r²SCAN + Landauer transport predicts that the bcc W Σ9 (114)[1-10] symmetrical tilt grain boundary containing O (interstitial, 2.35 solute atoms per nm²) (remark: this method missed its lab check on pure metals' clean boundaries; the functionals differ widely on the added resistance; may not be converged) has a solute-induced increase in specific grain boundary resistance of 0.14 fΩ m², a specific resistance of 1.46 fΩ m², a ⟨R⟩, average electron reflection probability of 56.0 % and an area-normalised Landauer conductance, G/A of 0.3829 ×10¹⁵ S/m².